Simulation summary

PBEsol run on beta-RuP4 (P-1), (001) surface, 11.6 Å film finished: ionisation energy = 5.00 eV